Calculated properties

N12 gives Ag2HgSiSe3Te in Cm a formation energy of -0.18 eV per atom.